tetragonal Al₃CuPt₂ (P-4m2), neutral Al vacancy (V_Al) (next to 5 Al, 1 Cu and 4 Pt), simulation box of 24 atoms by PBEsol -> DOS within ~0.4 eV of EF 0.392 states/eV per atom
MnSb2Te4 (P-1), Cu substituting for Mn (site 2 of 2), 1 in 4 by r²SCAN (remark: not the ground state) -> total magnetization of the cell 14 μ_B, maximum site-projected spin moment 4.217 μ_B